## θ-aluminium oxide (space group C2/m, No. 12), H at an interstitial site (H_i), charge -1, Cs symmetry, local vibrational mode: the 3rd highest of 3, a bend or wag of H across its bonds to Al and Al
HSE06 at r2SCAN's lattice results
harmonic vibrational frequency: 1227 cm⁻¹

## amorphous SiO2 with 4.1 OH per nm², gain peak (mostly the O-H stretch of OH bonded to Si; the higher in wavenumber of 2 such) in the infrared difference spectrum (after less before, reacting groups only, field normal to the surface, 20 cm-1 line width) of the step O-H* + O-Ru(C5H5)* → (O)2Ru* + CpH (earlier: RuCp2 binds at O-H and loses Cp as CpH), 1.5 nm² cell
r2SCAN+rVV10 results
remark: such values missed their lab check in r2SCAN+rVV10; one small patch, and a learned potential made the glass; the product may have lower forms
harmonic frequency: 3863 cm⁻¹

## hydroxylated m-HfO2(001) with 7.6 bridging OH/nm², band of the bend of OH bonded to two Hf (mixed with the antisymmetric Hf-O stretch of O bonded to three Hf; the 4th highest in wavenumber of 4 such; one mode per cell) at the reacting site before the step O-H* + (O)2HfCl2* → (O)3HfCl* + HCl (earlier: HfCl4 binds at O-H and loses Cl as HCl, then the grafted group loses Cl as HCl to another O-H; one surface proton had also moved), cell covering 1.1 square nanometres
rev-vdW-DF2 results
remark: such values missed their lab check in r2SCAN+rVV10; less sure, as it couples to atoms that were held
harmonic frequency: 666 cm⁻¹

## β-Si3N4(0001) with 6.0 NH2/nm² and 6.0 NH/nm², band of the bend of NH bonded to two Si (mixed with the antisymmetric Si-N stretch of NH bonded to two Si; the higher in wavenumber of 2 such; one mode per cell) at the reacting site before the step N-H* + N-HfCl3* → (N)2HfCl2* + HCl (earlier: HfCl4 binds at N-H and loses Cl as HCl), cell covering 1.5 square nanometres
PBEsol results
remark: such values missed their lab check in r2SCAN+rVV10
harmonic frequency: 1121 cm⁻¹